Computed values

When Mg4IrCu intermetallic (I422) (under 10 GPa pressure) is calculated with HSE06, the atomic volume is 16.2 Å^3/atom.